According to PBEsol, the neutral hydrogen interstitial ($\mathrm{H_{i}}$) in Ga$_3$Nb$_{10}$Sn$_3$ (space group P1, no. 1) (simulation box of 32 atoms) has a density of states within about 0.4 eV of the Fermi level of 0.605 states/eV per atom.
According to r2SCAN+rVV10, Se$_3$TeWZr (space group P$\bar{3}$m1, no. 164) has a density of states within about 0.4 eV of the Fermi level of 0.235 states/eV per atom.
According to r2SCAN, Ta3V7Ge6 (space group P-62m) has a density of states within about 0.4 eV of the Fermi level of 0.623 states/eV per atom.
According to r2SCAN+D3(BJ)-ATM+SOC, a neutral V vacancy in Zr2VAl3 (space group R-3m) (24-atom cell) has a density of states within about 0.4 eV of the Fermi level of 0.809 states/eV per atom.
According to LDA, substitutional zinc on the manganese site ($\mathrm{Zn_{Mn}}$) in CrMn$_3$Ta$_2$ (space group R$\bar{3}$m, no. 166) (16.7% Zn doping) has a density of states within about 0.4 eV of the Fermi level of 1.183 states/eV per atom, a spin polarisation near the Fermi level of 6.33 %, a net spin moment of the cell of 1.967 μB and a largest spin moment on one atom of 0.869 μB.
According to r2SCAN+SOC, substitutional ruthenium on the hafnium site ($\mathrm{Ru_{Hf}}$) (15-fold site) in Ge$_3$Hf$_5$ (space group P6$_3$/mcm, no. 193) (substituted fraction x = 1/20) has a density of states within about 0.4 eV of the Fermi level of 0.516 states/eV per atom.
According to r2SCAN+rVV10, FeHf$_4$Pt (space group P4/mcc, no. 124) has a density of states within about 0.4 eV of the Fermi level of 0.936 states/eV per atom.
According to r2SCAN, As$_6$MoNb$_3$ (space group Cm, no. 8) has a density of states within about 0.4 eV of the Fermi level of 0.428 states/eV per atom and an energy of mixing from Mo2As3 and Nb2As3 in the C2/m structure of -8.827 meV/atom.
According to r2SCAN, a neutral Si-on-Pt antisite (site 1 of 2) in ScHfPt4Si2 (space group Amm2) (32-atom cell) has a density of states within about 0.4 eV of the Fermi level of 0.337 states/eV per atom.
According to PBEsol, Mn substituting for Cu in MgCu4Bi (space group F-43m) (1 in 16) (remark: doubtful) has a density of states within about 0.4 eV of the Fermi level of 0.369 states/eV per atom.
According to r2SCAN, TaMo3Se2S4Te2 (space group Cm) has a density of states within about 0.4 eV of the Fermi level of 0.288 states/eV per atom.
According to PBEsol, N substituting for O in RuO2 (space group Pa-3) (1 in 32) has a density of states within about 0.4 eV of the Fermi level of 0.561 states/eV per atom.